## an isolated pair of neutral Sr and Ag atoms, lowest electronic state found, relative to the separate atoms
scalar-relativistic Hartree-Fock results
remark: not checked against measurements
interaction potential at an internuclear distance of 1.3 Å: 57.19 eV
interaction potential at an internuclear distance of 1.4 Å: 38.80 eV
interaction potential at an internuclear distance of 1.5 Å: 26.61 eV
interaction potential at an internuclear distance of 1.6 Å: 18.46 eV
interaction potential at an internuclear distance of 1.8 Å: 9.215 eV
interaction potential at an internuclear distance of 2 Å: 4.751 eV

## F substituting for O in a stack of amorphous HfO2 sandwiched between Ti3AlC(001) electrodes, interface #1, 1.8 Å from the electrode's outermost atomic layer, first shell of 1 Al and 2 Hf, 7.2×10¹³/cm²
r2SCAN results
remark: one site in one model; includes a wider rearrangement of the stack; not checked against measurements
defect formation energy at the electrode Fermi level, referenced to F2 and O2 molecules: 0.73 eV